Crystal, Symmetry, Theory, Remark, Result
Sc2ZrN2S2, P-6m2, HSEsol, -, calculated smallest direct gap 1.845 eV
AgCuCl2, P3m1, DFT-LDA, -, volume 20.1 Å³/atom
Pt3NiSi4, Pm, MACE-MPA-0 (machine-learned potential), without LO-TO splitting, highest zone-center phonon 406 cm-1
Ga2AlNAs2, Pm, r²SCAN, -, mean distance from the N site to its 4 nearest neighbours 2.056 Å